DFT results

ωB97M-V//ωB97X-D3(BJ) predicts that electron-impact cracking of NOI gas to NI⁺ + O + 2e⁻ (remark: not checked against measurements; spin-contaminated) has a thermochemical onset at 0 K of 15.26 eV. ωB97M-V//ωB97X-D3(BJ) gives the gas-phase dissociative ionization e⁻ + SiF2BrI → SiF2Br + I⁺ + 2 e⁻ (remark: not checked against measurements) a thermochemical onset at 0 K of 13.55 eV. r²SCAN-D4//ωB97X-D3(BJ) gives the gas-phase dissociative ionization e⁻ + CrOCl2 → CrOCl + Cl⁺ + 2 e⁻ (remark: not checked against measurements) a thermochemical onset at 0 K of 16.88 eV. ωB97M-V//ωB97X-D3(BJ) gives the gas-phase dissociative ionization e⁻ + BHMeCl → BMeCl⁺ + H + 2 e⁻ (remark: not checked against measurements) a thermochemical onset at 0 K of 11.01 eV. ωB97M-V//ωB97X-D3(BJ) predicts that the ionizing collision of an electron with a free SiH molecule yielding Si + H⁺ + 2e (remark: not checked against measurements) has a thermochemical onset at 0 K of 16.55 eV. B2GP-PLYP-D3(BJ)//ωB97X-D3(BJ) gives the gas-phase dissociative ionization e⁻ + AlCl3(thf) → AlCl2(thf) + Cl⁺ + 2 e⁻ (thf: tetrahydrofuran) (remark: not checked against measurements) a thermochemical onset at 0 K of 18.24 eV. CCSD(T)//ωB97X-D3(BJ) gives the gas-phase dissociative ionization e⁻ + AlCl2Br → AlClBr⁺ + Cl + 2 e⁻ (remark: not checked against measurements) a thermochemical onset at 0 K of 12.61 eV. CCSD(T)//ωB97X-D3(BJ) gives the reaction GeF$_{3}$(NH$_{2}$)(g) + e⁻ → GeF$_{2}$(NH$_{2}$)⁻(g) + F(g) (remark: not checked against measurements) a thermochemical onset at 0 K of 2.67 eV. r²SCAN-D4//ωB97X-D3(BJ) predicts that dissociative ionization of gaseous Sc(NCO)$_{3}$ to Sc(NCO)$_{2}$⁺ + NCO + 2e⁻ by electron impact (remark: not checked against measurements) has a thermochemical onset at 0 K of 11.81 eV. PBE0-D3(BJ)//ωB97X-D3(BJ) predicts that the gas-phase dissociative electron attachment e⁻ + GeH3Cl → GeH2Cl⁻ + H (remark: not checked against measurements) has a thermochemical onset at 0 K of 1.14 eV. PBE0-D3(BJ)//ωB97X-D3(BJ) predicts that the gas-phase dissociative electron attachment e⁻ + In(EtCp)Me → In(EtCp) + CH3⁻ (remark: not checked against measurements) has a thermochemical onset at 0 K of 0.34 eV. r²SCAN-D4//ωB97X-D3(BJ) gives the gas-phase dissociative ionization e⁻ + GeMeBr3 → GeMeBr2⁺ + Br + 2 e⁻ (remark: not checked against measurements) a thermochemical onset at 0 K of 10.85 eV. r²SCAN-D4//ωB97X-D3(BJ) predicts that the gas-phase dissociative electron attachment e⁻ + BMe2(OH) → BMe2⁻ + OH (remark: not checked against measurements) has a thermochemical onset at 0 K of 6.27 eV. r²SCAN-D4//ωB97X-D3(BJ) predicts that the gas-phase dipolar dissociation e⁻ + TeH(SiH$_{3}$) → TeH⁻ + SiH$_{3}$⁺ + e⁻ (remark: not checked against measurements) has a thermochemical onset at 0 K of 8.87 eV. B2GP-PLYP-D3(BJ)//ωB97X-D3(BJ) predicts that the production of NH$_{2}$⁻ plus Nb(NH$_{2}$)$_{4}$ by dissociative attachment of a free electron to vapor-phase Nb(NH$_{2}$)$_{5}$ (remark: not checked against measurements) has a thermochemical onset at 0 K of 2.19 eV. r²SCAN-D4//ωB97X-D3(BJ) gives the gas-phase dissociative ionization e⁻ + AlF3(py) → AlF2(py)⁺ + F + 2 e⁻ (py: pyridine) (remark: not checked against measurements) a thermochemical onset at 0 K of 12.68 eV. r²SCAN-D4//ωB97X-D3(BJ) gives the gas-phase dissociative electron attachment e⁻ + SnCl2(PMe3) → SnCl2⁻ + PMe3 (remark: not checked against measurements) a thermochemical onset at 0 K of -0.49 eV. CCSD(T)//ωB97X-D3(BJ) predicts that the gas-phase dissociative electron attachment e⁻ + SiH2(NEt2) → SiH(NEt2)⁻ + H (remark: not checked against measurements) has a thermochemical onset at 0 K of 2.02 eV. ωB97M-V//ωB97X-D3(BJ) gives the reaction Ta(SiCl$_{3}$)Cl$_{4}$(g) + e⁻ → Ta(SiCl$_{3}$)Cl$_{3}$⁻(g) + Cl(g) (remark: not checked against measurements) a thermochemical onset at 0 K of 0.93 eV. B2GP-PLYP-D3(BJ)//ωB97X-D3(BJ) predicts that the dipolar dissociation (DD) channel e⁻ + BBr$_{2}$(SH) → Br⁻ + [BBr(SH)]⁺ + e⁻ (gas phase) (remark: not checked against measurements) has a thermochemical onset at 0 K of 8.02 eV. PBE0-D3(BJ)//ωB97X-D3(BJ) gives the gas-phase dissociative electron attachment e⁻ + AlMe2(OEt) → AlMe2 + OEt⁻ (remark: not checked against measurements) a thermochemical onset at 0 K of 3.22 eV. B2GP-PLYP-D3(BJ)//ωB97X-D3(BJ) gives the gas-phase ion-pair formation e⁻ + SiH(OEt)3 → SiH(OEt)2⁺ + OEt⁻ + e⁻ (remark: not checked against measurements) a thermochemical onset at 0 K of 9.67 eV. CCSD(T)//ωB97X-D3(BJ) gives the gas-phase dissociative ionization e⁻ + POCl → PO⁺ + Cl + 2 e⁻ (remark: not checked against measurements) a thermochemical onset at 0 K of 12.05 eV. r²SCAN-D4//ωB97X-D3(BJ) predicts that the gas-phase dissociative electron attachment e⁻ + ZrCp(NH2)3 → Zr(NH2)3 + Cp⁻ (remark: not checked against measurements) has a thermochemical onset at 0 K of 2.19 eV. ωB97M-V//ωB97X-D3(BJ) predicts that the gas-phase dissociative ionization e⁻ + ZrCpH2 → ZrCpH + H⁺ + 2 e⁻ (remark: not checked against measurements) has a thermochemical onset at 0 K of 16.49 eV. r²SCAN-D4//ωB97X-D3(BJ) predicts that the reaction SiF$_{2}$Br(g) + e⁻ → SiF$_{2}$⁻(g) + Br(g) (remark: not checked against measurements) has a thermochemical onset at 0 K of 1.82 eV. r²SCAN-D4//ωB97X-D3(BJ) predicts that dissociative ionization of gaseous Co(CO)$_{2}$(NO) to Co(CO)(NO)⁺ + CO + 2e⁻ by electron impact (remark: not checked against measurements) has a thermochemical onset at 0 K of 9.70 eV. ωB97M-V//ωB97X-D3(BJ) predicts that the gas-phase electron-impact dissociative ionization TaOBr$_{2}$ + e⁻ → O⁺ + TaBr$_{2}$ + 2e⁻ (remark: not checked against measurements; a ground state's spin is unsure) has a thermochemical onset at 0 K of 21.85 eV. PBE0-D3(BJ)//ωB97X-D3(BJ) predicts that the gas-phase ion-pair formation e⁻ + CH3C≡CH → C2H⁻ + CH3⁺ + e⁻ (parent molecule: propyne) (remark: not checked against measurements) has a thermochemical onset at 0 K of 12.55 eV. r²SCAN-D4//ωB97X-D3(BJ) predicts that the gas-phase dissociative ionization e⁻ + Co(MeCp)2 → Co(MeCp) + MeCp⁺ + 2 e⁻ (remark: not checked against measurements; a ground state's spin is unsure) has a thermochemical onset at 0 K of 11.89 eV. PBE0-D3(BJ)//ωB97X-D3(BJ) gives the gas-phase electron-impact dissociative ionization ZrClBr$_{2}$ + e⁻ → Br⁺ + ZrClBr + 2e⁻ (remark: not checked against measurements) a thermochemical onset at 0 K of 16.30 eV. B2GP-PLYP-D3(BJ)//ωB97X-D3(BJ) gives the reaction ZnH(CF$_{3}$)(g) + e⁻ → Zn(CF$_{3}$)⁻(g) + H(g) (remark: not checked against measurements) a thermochemical onset at 0 K of 1.52 eV.